Relaxed structures from a DFT study of these cases:
- tetraisopropoxohafnium adsorbed on Si(100)-(2×1), with one H on each dimer atom
- the reaction Hf(OiPr)4 → HfC12H28O4(H)* (in which the surface's Si-H bond parts, with what it took from the surface in brackets; Hf(OiPr)4 = tetraisopropoxohafnium) on Si(100)-(2×1), with one H on each dimer atom
- the reaction Si-H* + Hf(OiPr)4 → Si-OiPr* + HfH(OiPr)3 (Hf(OiPr)4 = tetraisopropoxohafnium) on Si(100)-(2×1), with one H on each dimer atom
- the reaction Si-H* + Hf(OiPr)4 → Si-Hf(OiPr)3* + iPrOH (Hf(OiPr)4 = tetraisopropoxohafnium) on Si(100)-(2×1), with one H on each dimer atom

They can include metastable forms and reference structures, such as a clean host or a free molecule. Learned potentials proposed many of the starting structures, and made any amorphous part.

A slab (C12H76HfO4Si112), relaxed in r2SCAN+rVV10 with the first 64 atoms held:
205
Lattice="15.3747 0 0 0 15.3747 0 0 0 32.5" pbc="T T F"
H 1.14 0 6.006
H 2.704 0 6.006
H 4.983 0 6.006
H 6.548 0 6.006
H 8.827 0 6.006
H 10.392 0 6.006
H 12.67 0 6.006
H 14.235 0 6.006
H 1.136 3.844 6
H 2.707 3.844 6
H 4.98 3.844 6
H 6.551 3.844 6
H 8.824 3.844 6
H 10.394 3.844 6
H 12.668 3.844 6
H 14.238 3.844 6
H 1.14 7.687 6.006
H 2.704 7.687 6.006
H 4.983 7.687 6.006
H 6.548 7.687 6.006
H 8.827 7.687 6.006
H 10.392 7.687 6.006
H 12.67 7.687 6.006
H 14.235 7.687 6.006
H 1.136 11.531 6
H 2.707 11.531 6
H 4.98 11.531 6
H 6.551 11.531 6
H 8.824 11.531 6
H 10.394 11.531 6
H 12.668 11.531 6
H 14.238 11.531 6
Si 0 0 6.928
Si 3.844 0 6.928
Si 7.687 0 6.928
Si 11.531 0 6.928
Si 0 3.844 6.928
Si 3.844 3.844 6.928
Si 7.687 3.844 6.928
Si 11.531 3.844 6.928
Si 0 7.687 6.928
Si 3.844 7.687 6.928
Si 7.687 7.687 6.928
Si 11.531 7.687 6.928
Si 0 11.531 6.928
Si 3.844 11.531 6.928
Si 7.687 11.531 6.928
Si 11.531 11.531 6.928
Si 0 1.922 8.287
Si 3.844 1.922 8.287
Si 7.687 1.922 8.287
Si 11.531 1.922 8.287
Si 0 5.766 8.287
Si 3.844 5.766 8.287
Si 7.687 5.766 8.287
Si 11.531 5.766 8.287
Si 0 9.609 8.287
Si 3.844 9.609 8.287
Si 7.687 9.609 8.287
Si 11.531 9.609 8.287
Si 0 13.453 8.287
Si 3.844 13.453 8.287
Si 7.687 13.453 8.287
Si 11.531 13.453 8.287
Si 1.923 1.955 9.646
Si 5.765 1.951 9.65
Si 9.608 1.957 9.644
Si 13.453 1.958 9.642
Si 1.922 5.731 9.645
Si 5.766 5.729 9.647
Si 9.61 5.732 9.644
Si 13.452 5.734 9.644
Si 1.922 9.64 9.643
Si 5.765 9.641 9.644
Si 9.612 9.641 9.637
Si 13.453 9.641 9.643
Si 1.921 13.422 9.643
Si 5.766 13.423 9.646
Si 9.607 13.428 9.645
Si 13.453 13.421 9.643
Si 1.915 0 10.921
Si 9.598 0.009 10.926
Si 13.453 0.003 10.912
Si 1.924 7.685 10.919
Si 5.766 7.686 10.919
Si 9.616 7.688 10.913
Si 13.456 7.688 10.919
Si 5.764 15.373 10.932
Si 1.921 3.844 11.09
Si 5.766 3.841 11.092
Si 9.608 3.845 11.088
Si 13.452 3.846 11.085
Si 1.916 11.53 11.079
Si 5.767 11.531 11.083
Si 9.619 11.529 11.07
Si 13.455 11.529 11.08
Si 11.53 0.005 12.226
Si 15.367 0.002 12.236
Si 0.003 7.688 12.236
Si 3.845 7.682 12.238
Si 7.694 7.69 12.225
Si 11.534 7.688 12.235
Si 3.836 15.361 12.244
Si 7.68 0.007 12.26
Si 3.844 3.838 12.495
Si 7.689 3.841 12.495
Si 11.53 3.844 12.489
Si 15.371 3.843 12.488
Si 3.837 11.529 12.475
Si 7.704 11.526 12.463
Si 11.534 11.532 12.48
Si 15.371 11.535 12.483
Si 3.82 1.805 13.733
Si 11.529 1.811 13.727
Si 15.369 1.817 13.73
Si 0.003 5.874 13.728
Si 3.849 5.872 13.741
Si 7.697 5.881 13.72
Si 11.535 5.876 13.729
Si 0.002 9.504 13.725
Si 3.84 9.506 13.719
Si 7.7 9.507 13.711
Si 11.535 9.504 13.726
Si 3.815 13.538 13.736
Si 7.71 13.536 13.716
Si 0.003 13.56 13.724
Si 11.54 13.565 13.713
Si 7.678 1.828 13.772
Si 5.735 1.141 14.941
Si 13.449 1.201 14.944
Si 5.782 6.519 14.931
Si 9.613 6.489 14.946
Si 13.457 6.486 14.948
Si 1.924 8.896 14.947
Si 5.774 8.92 14.924
Si 9.612 8.898 14.944
Si 13.456 8.895 14.946
Si 5.766 14.136 14.895
Si 9.623 14.161 14.935
Si 13.455 14.169 14.938
Si 1.904 1.192 14.96
Si 9.615 1.194 14.955
Si 1.923 6.486 14.952
Si 1.91 14.175 14.969
H 3.948 15.243 16.128
H 6.434 3.457 16.203
H 3.975 3.615 16.212
H 1.898 1.75 16.343
H 13.445 1.733 16.34
H 1.919 5.954 16.349
H 5.824 6.043 16.344
H 9.604 5.952 16.341
H 13.455 5.952 16.343
H 1.929 9.434 16.341
H 5.781 9.444 16.322
H 9.604 9.437 16.337
H 13.455 9.43 16.34
H 1.845 13.624 16.349
H 5.856 13.62 16.31
H 9.651 13.612 16.321
H 13.446 13.633 16.333
H 9.637 1.718 16.355
O 5.724 1.556 16.587
C 5.878 2.957 17.009
H 3.506 11.872 17.017
C 4.508 3.581 17.166
H 4.606 4.604 17.531
H 7.797 12.755 17.802
H 3.918 3.004 17.879
H 8.498 15.136 17.933
Hf 4.8 15.166 17.866
H 7.655 2.472 18.121
H 5.682 11.42 18.122
C 3.635 12.106 18.087
O 3.994 13.461 18.19
C 6.701 2.977 18.275
H 1.531 12.505 18.379
H 4.495 10.176 18.546
H 6.894 4.011 18.566
C 4.745 11.234 18.648
O 6.578 14.976 18.596
H 1.164 1.209 18.72
H 2.003 10.83 18.704
C 8.151 13.178 18.744
C 2.313 11.872 18.8
C 7.938 14.684 18.769
H 9.209 12.929 18.855
O 3.787 0.975 18.995
H 6.166 2.478 19.086
H 1.536 14.953 19.304
C 1.489 0.633 19.588
H 7.593 12.715 19.561
H 4.895 11.459 19.707
H 2.416 12.108 19.861
H 8.254 1 20.077
C 2.859 1.097 20.054
C 8.427 15.298 20.071
H 9.495 15.116 20.21
H 2.808 2.162 20.32
H 0.747 0.748 20.381
H 7.885 14.859 20.912
H 3.406 14.62 20.998
C 3.354 0.307 21.254
H 4.35 0.641 21.547
H 2.681 0.427 22.106

A slab (C12H76HfO4Si112), relaxed in r2SCAN+rVV10 with the first 64 atoms held:
205
Lattice="15.3747 0 0 0 15.3747 0 0 0 32.5" pbc="T T F"
H 1.14 0 6.006
H 2.704 0 6.006
H 4.983 0 6.006
H 6.548 0 6.006
H 8.827 0 6.006
H 10.392 0 6.006
H 12.67 0 6.006
H 14.235 0 6.006
H 1.136 3.844 6
H 2.707 3.844 6
H 4.98 3.844 6
H 6.551 3.844 6
H 8.824 3.844 6
H 10.394 3.844 6
H 12.668 3.844 6
H 14.238 3.844 6
H 1.14 7.687 6.006
H 2.704 7.687 6.006
H 4.983 7.687 6.006
H 6.548 7.687 6.006
H 8.827 7.687 6.006
H 10.392 7.687 6.006
H 12.67 7.687 6.006
H 14.235 7.687 6.006
H 1.136 11.531 6
H 2.707 11.531 6
H 4.98 11.531 6
H 6.551 11.531 6
H 8.824 11.531 6
H 10.394 11.531 6
H 12.668 11.531 6
H 14.238 11.531 6
Si 0 0 6.928
Si 3.844 0 6.928
Si 7.687 0 6.928
Si 11.531 0 6.928
Si 0 3.844 6.928
Si 3.844 3.844 6.928
Si 7.687 3.844 6.928
Si 11.531 3.844 6.928
Si 0 7.687 6.928
Si 3.844 7.687 6.928
Si 7.687 7.687 6.928
Si 11.531 7.687 6.928
Si 0 11.531 6.928
Si 3.844 11.531 6.928
Si 7.687 11.531 6.928
Si 11.531 11.531 6.928
Si 0 1.922 8.287
Si 3.844 1.922 8.287
Si 7.687 1.922 8.287
Si 11.531 1.922 8.287
Si 0 5.766 8.287
Si 3.844 5.766 8.287
Si 7.687 5.766 8.287
Si 11.531 5.766 8.287
Si 0 9.609 8.287
Si 3.844 9.609 8.287
Si 7.687 9.609 8.287
Si 11.531 9.609 8.287
Si 0 13.453 8.287
Si 3.844 13.453 8.287
Si 7.687 13.453 8.287
Si 11.531 13.453 8.287
Si 1.921 1.954 9.644
Si 5.767 1.955 9.644
Si 9.609 1.954 9.645
Si 13.453 1.955 9.644
Si 1.921 5.732 9.642
Si 5.767 5.732 9.643
Si 9.609 5.734 9.645
Si 13.453 5.734 9.644
Si 1.922 9.643 9.644
Si 5.766 9.643 9.645
Si 9.609 9.643 9.645
Si 13.453 9.643 9.645
Si 1.922 13.42 9.644
Si 5.766 13.42 9.644
Si 9.609 13.419 9.645
Si 13.453 13.419 9.644
Si 1.922 0 10.918
Si 5.767 0 10.918
Si 13.452 -0.001 10.917
Si 1.918 7.686 10.914
Si 5.768 7.686 10.916
Si 9.608 7.689 10.921
Si 13.454 7.688 10.92
Si 9.609 15.373 10.92
Si 1.921 3.843 11.083
Si 5.766 3.844 11.085
Si 9.61 3.844 11.085
Si 13.451 3.845 11.085
Si 1.922 11.532 11.086
Si 5.767 11.532 11.086
Si 9.607 11.531 11.09
Si 13.454 11.531 11.087
Si 3.845 0.001 12.234
Si 11.532 0.001 12.235
Si 0 7.69 12.237
Si 3.842 7.682 12.222
Si 7.687 7.691 12.239
Si 11.531 7.688 12.235
Si 7.688 15.37 12.236
Si 15.373 15.371 12.232
Si 3.843 3.842 12.483
Si 7.689 3.844 12.486
Si 11.531 3.845 12.489
Si 15.373 3.846 12.484
Si 0.002 11.532 12.49
Si 3.844 11.534 12.484
Si 7.685 11.53 12.494
Si 11.532 11.532 12.488
Si 3.843 1.815 13.727
Si 7.689 1.812 13.723
Si 11.531 1.813 13.729
Si 15.372 1.813 13.717
Si 0 5.875 13.728
Si 3.842 5.872 13.719
Si 7.687 5.874 13.728
Si 11.531 5.876 13.73
Si 0.004 9.502 13.734
Si 3.844 9.496 13.707
Si 7.68 9.501 13.74
Si 11.532 9.501 13.728
Si 0.004 13.562 13.732
Si 3.845 13.565 13.726
Si 7.685 13.561 13.738
Si 11.533 13.563 13.728
Si 1.915 1.211 14.939
Si 5.767 1.211 14.944
Si 9.607 1.205 14.948
Si 13.455 1.206 14.946
Si 1.925 6.484 14.941
Si 5.761 6.479 14.94
Si 9.608 6.485 14.95
Si 13.454 6.485 14.949
Si 1.935 8.89 14.938
Si 5.748 8.884 14.942
Si 9.61 8.894 14.947
Si 13.455 8.894 14.95
Si 1.928 14.177 14.945
Si 9.612 14.171 14.948
Si 13.455 14.171 14.949
Si 5.761 14.174 14.955
H 9.603 1.739 16.343
H 13.459 1.746 16.338
H 1.895 1.764 16.325
H 5.778 1.765 16.33
H 5.759 5.942 16.334
H 13.454 5.949 16.343
H 1.926 5.952 16.337
H 9.608 5.952 16.345
H 1.976 9.424 16.327
H 5.69 9.411 16.332
H 9.624 9.432 16.34
H 13.452 9.43 16.345
H 1.957 13.641 16.334
H 9.622 13.638 16.343
H 13.453 13.636 16.344
H 5.744 13.639 16.351
H 7.317 11.065 16.93
H 0.741 11.403 17.09
H 3.884 0.19 17.46
C 7.059 11.138 17.999
O 5.659 11.287 18.089
C 1.109 11.484 18.126
O 2.515 11.603 18.067
H 7.442 13.263 18.079
H 0.781 13.621 18.224
H 6.965 8.994 18.266
H 6.249 0.038 18.394
H 1.186 9.343 18.429
C 3.534 0.493 18.451
H 3.562 1.583 18.506
H 8.844 12.261 18.49
H 2.501 0.162 18.564
H 8.556 9.695 18.606
C 7.76 12.352 18.587
C 7.48 9.855 18.696
C 0.498 12.72 18.768
H 14.783 12.651 18.779
H 15.021 10.085 18.896
C 0.73 10.223 18.886
Hf 4.134 11.968 19.068
C 5.867 0.307 19.382
O 4.341 13.839 19.417
H 5.953 1.389 19.501
C 4.419 15.239 19.513
H 7.515 12.448 19.649
H 7.226 9.914 19.758
H 0.846 12.815 19.801
H 1.081 10.297 19.919
H 6.487 15.197 20.137
H 3.258 8.594 20.184
H 5.018 8.644 20.382
H 4.047 0.153 20.507
O 3.99 11.077 20.76
C 4.064 8.687 20.914
H 4.011 7.837 21.599
C 3.954 10.003 21.669
H 2.984 10.039 22.185
H 6.036 10.124 22.201
C 5.062 10.17 22.694
H 4.973 11.136 23.194
H 5.017 9.381 23.446

A slab (C3H54OSi112), relaxed in r2SCAN+rVV10 with the first 64 atoms held:
170
Lattice="15.3747 0 0 0 15.3747 0 0 0 32.5" pbc="T T F"
H 1.14 0 6.005
H 2.704 0 6.005
H 4.983 0 6.005
H 6.548 0 6.005
H 8.827 0 6.005
H 10.392 0 6.005
H 12.671 0 6.005
H 14.235 0 6.005
H 1.137 3.844 6
H 2.707 3.844 6
H 4.98 3.844 6
H 6.551 3.844 6
H 8.824 3.844 6
H 10.395 3.844 6
H 12.668 3.844 6
H 14.238 3.844 6
H 1.14 7.687 6.005
H 2.704 7.687 6.005
H 4.983 7.687 6.005
H 6.548 7.687 6.005
H 8.827 7.687 6.005
H 10.392 7.687 6.005
H 12.671 7.687 6.005
H 14.235 7.687 6.005
H 1.137 11.531 6
H 2.707 11.531 6
H 4.98 11.531 6
H 6.551 11.531 6
H 8.824 11.531 6
H 10.395 11.531 6
H 12.668 11.531 6
H 14.238 11.531 6
Si 0 0 6.928
Si 3.844 0 6.928
Si 7.687 0 6.928
Si 11.531 0 6.928
Si 0 3.844 6.928
Si 3.844 3.844 6.928
Si 7.687 3.844 6.928
Si 11.531 3.844 6.928
Si 0 7.687 6.928
Si 3.844 7.687 6.928
Si 7.687 7.687 6.928
Si 11.531 7.687 6.928
Si 0 11.531 6.928
Si 3.844 11.531 6.928
Si 7.687 11.531 6.928
Si 11.531 11.531 6.928
Si 0 1.922 8.287
Si 3.844 1.922 8.287
Si 7.687 1.922 8.287
Si 11.531 1.922 8.287
Si 0 5.766 8.287
Si 3.844 5.766 8.287
Si 7.687 5.766 8.287
Si 11.531 5.766 8.287
Si 0 9.609 8.287
Si 3.844 9.609 8.287
Si 7.687 9.609 8.287
Si 11.531 9.609 8.287
Si 0 13.453 8.287
Si 3.844 13.453 8.287
Si 7.687 13.453 8.287
Si 11.531 13.453 8.287
Si 1.922 1.954 9.643
Si 5.765 1.951 9.644
Si 9.609 1.956 9.643
Si 13.453 1.952 9.643
Si 1.922 5.733 9.644
Si 5.766 5.732 9.642
Si 9.609 5.734 9.644
Si 13.453 5.734 9.643
Si 1.922 9.643 9.645
Si 5.766 9.642 9.643
Si 9.609 9.643 9.644
Si 13.453 9.643 9.644
Si 1.921 13.42 9.645
Si 5.765 13.419 9.645
Si 9.609 13.42 9.644
Si 13.454 13.419 9.646
Si 1.921 0 10.919
Si 9.607 0.001 10.916
Si 13.456 -0.001 10.921
Si 1.922 7.689 10.918
Si 5.768 7.687 10.915
Si 9.61 7.689 10.918
Si 13.454 7.69 10.919
Si 5.76 15.372 10.922
Si 1.922 3.844 11.083
Si 5.768 3.842 11.08
Si 9.608 3.845 11.085
Si 13.45 3.844 11.08
Si 1.92 11.531 11.089
Si 5.765 11.529 11.085
Si 9.61 11.532 11.087
Si 13.455 11.53 11.089
Si 0.004 0.002 12.241
Si 7.685 0 12.233
Si 11.53 0.002 12.231
Si 0.001 7.692 12.236
Si 3.847 7.686 12.23
Si 7.688 7.688 12.234
Si 11.533 7.689 12.235
Si 3.837 15.373 12.241
Si 3.849 3.842 12.478
Si 7.687 3.843 12.486
Si 11.53 3.845 12.484
Si 15.37 3.845 12.478
Si 0.001 11.535 12.495
Si 3.844 11.532 12.487
Si 7.687 11.532 12.487
Si 11.532 11.533 12.488
Si 3.843 1.819 13.725
Si 7.685 1.812 13.727
Si 11.529 1.814 13.723
Si 15.372 1.824 13.724
Si 3.85 5.869 13.718
Si 7.688 5.874 13.726
Si 11.532 5.875 13.727
Si 15.371 5.871 13.719
Si 0.003 9.501 13.738
Si 3.847 9.498 13.725
Si 7.688 9.5 13.728
Si 11.533 9.501 13.729
Si 0.006 13.564 13.74
Si 3.832 13.556 13.736
Si 7.685 13.563 13.727
Si 11.529 13.566 13.726
Si 1.919 1.239 14.949
Si 5.762 1.205 14.947
Si 9.609 1.205 14.945
Si 13.45 1.214 14.942
Si 1.924 6.46 14.932
Si 5.766 6.481 14.946
Si 9.61 6.482 14.946
Si 13.454 6.481 14.947
Si 1.93 8.862 14.939
Si 5.767 8.89 14.947
Si 9.61 8.891 14.948
Si 5.761 14.171 14.943
Si 9.608 14.172 14.946
Si 13.448 14.182 14.943
Si 13.454 8.889 14.951
Si 1.923 14.208 14.977
H 2.464 11.772 16.14
H 5.763 1.739 16.341
H 9.611 1.741 16.338
H 13.447 1.749 16.336
H 1.921 1.774 16.342
H 1.924 5.931 16.328
H 5.763 5.945 16.339
H 9.61 5.946 16.34
H 13.458 5.943 16.34
H 1.953 9.348 16.349
H 5.763 9.426 16.341
H 9.609 9.426 16.342
H 13.451 9.422 16.346
H 0.003 11.863 16.325
H 5.774 13.639 16.338
H 9.61 13.638 16.34
H 13.431 13.657 16.34
O 1.953 13.739 16.556
C 2.016 12.357 16.96
C 0.611 11.856 17.234
H 0.63 10.836 17.619
H 0.13 12.502 17.971
H 3.902 12.672 17.952
C 2.913 12.27 18.175
H 3.02 11.232 18.494
H 2.483 12.846 18.997

A molecule (C9H22HfO3), relaxed in r2SCAN+rVV10:
35
C9H22HfO3
H 0.736 -2.494 -2.36
Hf 0.422 -1.201 -1.074
C 1.777 -0.635 2.574
C 1.672 -1.97 1.855
C 0.637 -2.884 2.487
O 1.348 -1.751 0.501
H 2.51 0.006 2.083
H 2.078 -0.776 3.614
H 0.808 -0.129 2.56
H 2.651 -2.465 1.878
H 0.575 -3.826 1.94
H -0.345 -2.406 2.464
H 0.892 -3.101 3.525
C -2.741 0.15 0.756
C -2.756 -0.633 -0.546
C -3.221 0.212 -1.719
O -1.466 -1.136 -0.807
H -2.076 1.012 0.663
H -2.385 -0.477 1.575
H -3.74 0.511 1.006
H -3.425 -1.497 -0.436
H -3.202 -0.371 -2.64
H -4.237 0.575 -1.558
H -2.56 1.074 -1.841
C 2.406 2.098 -0.636
C 1.594 1.756 -1.873
C 0.439 2.718 -2.088
O 1.099 0.441 -1.769
H 3.211 1.375 -0.496
H 1.764 2.076 0.249
H 2.844 3.094 -0.72
H 2.251 1.785 -2.752
H -0.137 2.433 -2.969
H 0.802 3.738 -2.225
H -0.226 2.702 -1.22

A slab (C3H54OSi112), relaxed in r2SCAN+rVV10 with the first 64 atoms held:
170
Lattice="15.3747 0 0 0 15.3747 0 0 0 32.5" pbc="T T F"
H 1.14 0 6.005
H 2.704 0 6.005
H 4.983 0 6.005
H 6.548 0 6.005
H 8.827 0 6.005
H 10.392 0 6.005
H 12.67 0 6.005
H 14.235 0 6.005
H 1.136 3.844 6
H 2.707 3.844 6
H 4.98 3.844 6
H 6.551 3.844 6
H 8.824 3.844 6
H 10.394 3.844 6
H 12.668 3.844 6
H 14.238 3.844 6
H 1.14 7.687 6.005
H 2.704 7.687 6.005
H 4.983 7.687 6.005
H 6.548 7.687 6.005
H 8.827 7.687 6.005
H 10.392 7.687 6.005
H 12.67 7.687 6.005
H 14.235 7.687 6.005
H 1.136 11.531 6
H 2.707 11.531 6
H 4.98 11.531 6
H 6.551 11.531 6
H 8.824 11.531 6
H 10.394 11.531 6
H 12.668 11.531 6
H 14.238 11.531 6
Si 0 0 6.928
Si 3.844 0 6.928
Si 7.687 0 6.928
Si 11.531 0 6.928
Si 0 3.844 6.928
Si 3.844 3.844 6.928
Si 7.687 3.844 6.928
Si 11.531 3.844 6.928
Si 0 7.687 6.928
Si 3.844 7.687 6.928
Si 7.687 7.687 6.928
Si 11.531 7.687 6.928
Si 0 11.531 6.928
Si 3.844 11.531 6.928
Si 7.687 11.531 6.928
Si 11.531 11.531 6.928
Si 0 1.922 8.287
Si 3.844 1.922 8.287
Si 7.687 1.922 8.287
Si 11.531 1.922 8.287
Si 0 5.766 8.287
Si 3.844 5.766 8.287
Si 7.687 5.766 8.287
Si 11.531 5.766 8.287
Si 0 9.609 8.287
Si 3.844 9.609 8.287
Si 7.687 9.609 8.287
Si 11.531 9.609 8.287
Si 0 13.453 8.287
Si 3.844 13.453 8.287
Si 7.687 13.453 8.287
Si 11.531 13.453 8.287
Si 1.922 1.954 9.644
Si 5.765 1.952 9.644
Si 9.609 1.957 9.642
Si 13.453 1.952 9.644
Si 1.922 5.734 9.644
Si 5.766 5.734 9.644
Si 9.609 5.735 9.644
Si 13.453 5.733 9.643
Si 1.922 9.643 9.645
Si 5.766 9.643 9.644
Si 9.609 9.643 9.644
Si 13.453 9.642 9.644
Si 1.922 13.419 9.645
Si 5.765 13.419 9.646
Si 9.609 13.42 9.643
Si 13.454 13.419 9.646
Si 1.922 -0.001 10.919
Si 5.761 -0.001 10.922
Si 9.609 0.002 10.914
Si 13.457 -0.001 10.922
Si 1.922 7.689 10.919
Si 5.765 7.688 10.918
Si 9.609 7.689 10.919
Si 13.452 7.688 10.917
Si 1.922 3.844 11.083
Si 5.768 3.843 11.081
Si 9.609 3.846 11.084
Si 13.45 3.843 11.081
Si 1.922 11.531 11.089
Si 5.764 11.529 11.088
Si 9.609 11.531 11.086
Si 13.454 11.529 11.087
Si 0.005 -0.001 12.241
Si 3.839 -0.001 12.242
Si 7.688 0.003 12.23
Si 11.53 0.002 12.23
Si -0.001 7.688 12.234
Si 3.844 7.689 12.236
Si 7.687 7.689 12.235
Si 11.531 7.689 12.234
Si 3.848 3.842 12.479
Si 7.688 3.846 12.484
Si 11.53 3.845 12.485
Si 15.37 3.842 12.479
Si 0 11.532 12.491
Si 3.843 11.532 12.493
Si 7.687 11.532 12.488
Si 11.531 11.532 12.487
Si 0.002 1.819 13.727
Si 3.843 1.82 13.727
Si 7.689 1.816 13.723
Si 11.531 1.815 13.724
Si 3.849 5.868 13.718
Si 7.688 5.875 13.726
Si 11.53 5.875 13.726
Si 15.368 5.868 13.718
Si 0 9.498 13.732
Si 3.842 9.499 13.736
Si 7.687 9.501 13.729
Si 11.531 9.501 13.729
Si 0.008 13.559 13.737
Si 3.837 13.56 13.739
Si 7.689 13.566 13.723
Si 11.53 13.566 13.723
Si 5.767 1.213 14.942
Si 9.61 1.206 14.944
Si 13.453 1.211 14.943
Si 1.921 6.454 14.931
Si 5.765 6.48 14.947
Si 9.609 6.483 14.946
Si 13.453 6.481 14.946
Si 1.92 8.854 14.94
Si 9.609 8.891 14.948
Si 13.452 8.889 14.949
Si 5.771 14.182 14.94
Si 9.61 14.173 14.944
Si 13.45 14.179 14.94
Si 1.923 1.234 14.956
Si 5.766 8.889 14.951
Si 1.922 14.203 14.977
H 1.831 11.712 15.876
H 5.77 1.746 16.337
H 9.61 1.743 16.338
H 13.45 1.743 16.338
H 1.922 1.774 16.348
H 1.921 5.926 16.328
H 5.763 5.943 16.34
H 9.609 5.947 16.34
H 13.455 5.944 16.339
H 5.768 9.421 16.347
H 9.61 9.426 16.342
H 13.453 9.424 16.344
H 9.61 13.637 16.338
H 5.797 13.663 16.338
H 13.425 13.657 16.338
H 1.914 9.331 16.353
O 1.913 13.679 16.541
C 1.906 12.264 16.828
H 4.058 12.113 16.856
H 15.147 12.217 17.14
C 3.209 11.9 17.507
C 0.688 11.953 17.671
H 3.227 10.839 17.76
H 0.653 10.889 17.912
H 3.324 12.482 18.423
H 0.724 12.522 18.602

A slab (C9H68HfO3Si112), relaxed in r2SCAN+rVV10 with the first 64 atoms held:
193
Lattice="15.3747 0 0 0 15.3747 0 0 0 32.5" pbc="T T F"
H 1.14 0 6.006
H 2.704 0 6.006
H 4.983 0 6.006
H 6.548 0 6.006
H 8.827 0 6.006
H 10.392 0 6.006
H 12.67 0 6.006
H 14.235 0 6.006
H 1.136 3.844 6
H 2.707 3.844 6
H 4.98 3.844 6
H 6.551 3.844 6
H 8.824 3.844 6
H 10.394 3.844 6
H 12.668 3.844 6
H 14.238 3.844 6
H 1.14 7.687 6.006
H 2.704 7.687 6.006
H 4.983 7.687 6.006
H 6.548 7.687 6.006
H 8.827 7.687 6.006
H 10.392 7.687 6.006
H 12.67 7.687 6.006
H 14.235 7.687 6.006
H 1.136 11.531 6
H 2.707 11.531 6
H 4.98 11.531 6
H 6.551 11.531 6
H 8.824 11.531 6
H 10.394 11.531 6
H 12.668 11.531 6
H 14.238 11.531 6
Si 0 0 6.928
Si 3.844 0 6.928
Si 7.687 0 6.928
Si 11.531 0 6.928
Si 0 3.844 6.928
Si 3.844 3.844 6.928
Si 7.687 3.844 6.928
Si 11.531 3.844 6.928
Si 0 7.687 6.928
Si 3.844 7.687 6.928
Si 7.687 7.687 6.928
Si 11.531 7.687 6.928
Si 0 11.531 6.928
Si 3.844 11.531 6.928
Si 7.687 11.531 6.928
Si 11.531 11.531 6.928
Si 0 1.922 8.287
Si 3.844 1.922 8.287
Si 7.687 1.922 8.287
Si 11.531 1.922 8.287
Si 0 5.766 8.287
Si 3.844 5.766 8.287
Si 7.687 5.766 8.287
Si 11.531 5.766 8.287
Si 0 9.609 8.287
Si 3.844 9.609 8.287
Si 7.687 9.609 8.287
Si 11.531 9.609 8.287
Si 0 13.453 8.287
Si 3.844 13.453 8.287
Si 7.687 13.453 8.287
Si 11.531 13.453 8.287
Si 1.921 1.954 9.643
Si 5.766 1.955 9.646
Si 9.609 1.954 9.644
Si 13.453 1.955 9.643
Si 1.922 5.732 9.645
Si 5.766 5.732 9.645
Si 9.609 5.731 9.645
Si 13.453 5.733 9.643
Si 1.921 9.644 9.644
Si 5.766 9.642 9.647
Si 9.608 9.641 9.646
Si 13.453 9.645 9.644
Si 1.921 13.421 9.643
Si 5.765 13.422 9.645
Si 9.611 13.417 9.641
Si 13.453 13.422 9.644
Si 1.922 0 10.917
Si 5.765 0 10.921
Si 13.453 0.001 10.919
Si 1.921 7.689 10.916
Si 5.767 7.686 10.921
Si 9.606 7.685 10.921
Si 13.454 7.69 10.916
Si 9.612 15.371 10.913
Si 1.924 3.842 11.086
Si 5.767 3.844 11.088
Si 9.606 3.843 11.088
Si 13.453 3.844 11.084
Si 1.922 11.533 11.086
Si 5.765 11.533 11.087
Si 9.608 11.531 11.086
Si 13.454 11.534 11.086
Si 0 0.001 12.232
Si 3.841 0.008 12.235
Si 11.53 0.003 12.233
Si 0 7.689 12.234
Si 3.842 7.691 12.232
Si 7.687 7.681 12.244
Si 11.532 7.691 12.23
Si 7.693 15.372 12.227
Si 0 3.844 12.485
Si 3.845 3.837 12.489
Si 7.686 3.836 12.494
Si 11.531 3.842 12.484
Si 0.001 11.536 12.488
Si 3.843 11.539 12.488
Si 7.687 11.536 12.49
Si 11.531 11.536 12.486
Si 0.001 1.814 13.725
Si 3.863 1.811 13.735
Si 7.665 1.799 13.721
Si 11.527 1.815 13.729
Si 0 5.875 13.726
Si 3.841 5.874 13.719
Si 7.685 5.865 13.744
Si 11.536 5.876 13.718
Si 0 9.503 13.726
Si 3.843 9.505 13.725
Si 7.685 9.502 13.727
Si 11.533 9.504 13.724
Si 0.002 13.566 13.731
Si 3.846 13.572 13.727
Si 7.683 13.569 13.729
Si 11.53 13.567 13.727
Si 1.927 1.214 14.939
Si 9.596 1.211 14.938
Si 13.452 1.207 14.944
Si 1.923 6.486 14.943
Si 5.754 6.485 14.946
Si 9.62 6.489 14.941
Si 13.453 6.485 14.943
Si 1.922 8.894 14.945
Si 5.763 8.894 14.946
Si 9.61 8.897 14.943
Si 13.453 8.893 14.945
Si 1.925 14.18 14.947
Si 5.764 14.211 14.939
Si 9.607 14.176 14.945
Si 13.452 14.174 14.945
Si 5.766 1.252 15.011
H 1.909 1.747 16.334
H 9.594 1.747 16.335
H 13.454 1.742 16.34
H 13.449 5.949 16.338
H 1.925 5.954 16.34
H 5.714 5.954 16.341
H 9.661 5.963 16.338
H 1.922 9.426 16.341
H 5.762 9.427 16.342
H 9.612 9.431 16.339
H 13.452 9.426 16.34
H 1.923 13.648 16.344
H 5.76 13.633 16.32
H 9.621 13.634 16.337
H 13.45 13.641 16.341
H 7.728 5.34 17.403
Hf 6.027 1.86 17.642
H 2.666 3.723 17.738
O 6.776 3.601 17.809
H 9.419 3.632 17.994
H 7.852 13.95 18.103
O 7.199 0.487 18.234
C 7.557 4.687 18.268
H 9.794 0.095 18.39
O 4.276 1.733 18.374
H 2.296 1.46 18.697
C 2.776 3.55 18.81
C 8.893 4.18 18.778
H 5.827 5.8 18.911
C 7.815 14.751 18.854
C 3.106 2.093 19.081
H 9.524 5.011 19.099
H 3.58 4.191 19.183
H 1.845 3.838 19.302
C 6.779 5.457 19.318
C 9.23 15.12 19.257
H 8.742 3.509 19.628
H 7.345 6.328 19.654
H 5.959 14.048 19.697
H 9.747 14.258 19.682
H 9.212 0.543 20.003
C 6.969 14.293 20.028
H 6.579 4.819 20.183
H 7.405 13.41 20.497
C 3.305 1.806 20.559
H 3.562 0.757 20.714
H 6.907 15.088 20.776
H 4.115 2.426 20.953
H 2.396 2.028 21.12
